| Compound | System | Method | Remark | Result |
|---|---|---|---|---|
| 2H-WSe2 (P63/mmc) with F on 1% of the Se sites (3.2×10²⁰ cm⁻³) | bulk layered crystal, periodic array of neutral dopants, at the undoped r2SCAN+rVV10 lattice, site symmetry m, no spin-orbit coupling | r²SCAN on r²SCAN+rVV10 geometries | not checked against measurements; another form is close in energy, and other methods may prefer it | calculated center of gravity of the majority-spin in-gap impurity band relative to the valence-band maximum 0.38 eV; calculated energy of the in-gap impurity band bottom in the majority-spin channel with respect to the valence band edge 0.37 eV; calculated top of the majority-spin in-gap impurity band relative to the VBM 0.38 eV; occupied fraction of the impurity-derived majority-spin gap states 100 %; F contribution to the majority-spin impurity band in the band gap 6 %; in-gap IB weight on the NN atoms of F (majority spin, ↑) 62 % |
| O-doped 4H-SiC (P6₃mc, 1.56% of Si sites substituted, 7.6×10²⁰ cm⁻³) | periodic array of neutral dopants, site beside 4 C (hexagonal), at the undoped r2SCAN lattice, site symmetry m, no spin-orbit coupling | DFT-r2SCAN | not checked against measurements; another form is close in energy, and other methods may prefer it | calculated center of gravity of the majority-spin in-gap impurity band relative to the valence-band maximum 0.40 eV; calculated energy of the in-gap impurity band bottom in the majority-spin channel with respect to the valence band edge 0.34 eV; calculated top of the majority-spin in-gap impurity band relative to the VBM 0.51 eV; occupied fraction of the impurity-derived majority-spin gap states 100 %; O contribution to the majority-spin impurity band in the band gap 22 %; in-gap IB weight on the NN atoms of O (majority spin, ↑) 41 % |
| Mn-doped SiGe (F-43m, 7.3×10²⁰ cm⁻³, 3.12% of Ge sites substituted) | ordered alloy, periodic array of neutral dopants, at the undoped r2SCAN lattice, no spin-orbit coupling | TASK on r²SCAN geometries | not checked against measurements; its carriers are neither clearly free nor bound; the valence band edge is ill-defined | calculated center of gravity of the majority-spin in-gap impurity band relative to the valence-band maximum 0.26 eV; calculated energy of the in-gap impurity band bottom in the majority-spin channel with respect to the valence band edge 0.02 eV; calculated top of the majority-spin in-gap impurity band relative to the VBM 0.58 eV; occupied fraction of the impurity-derived majority-spin gap states 5 %; Mn contribution to the majority-spin impurity band in the band gap 21 %; in-gap IB weight on the NN atoms of Mn (majority spin, ↑) 22 % |
| C-doped AlP (F-43m, 7.6×10²⁰ cm⁻³, 3.12% of Al sites substituted) | periodic array of neutral dopants, at the undoped r2SCAN lattice, no spin-orbit coupling | HSE06 on r²SCAN geometries | not checked against measurements | calculated center of gravity of the majority-spin in-gap impurity band relative to the valence-band maximum 1.72 eV; calculated energy of the in-gap impurity band bottom in the majority-spin channel with respect to the valence band edge 1.42 eV; calculated top of the majority-spin in-gap impurity band relative to the VBM 1.80 eV; occupied fraction of the impurity-derived majority-spin gap states 100 %; C contribution to the majority-spin impurity band in the band gap 23 %; in-gap IB weight on the NN atoms of C (majority spin, ↑) 39 % |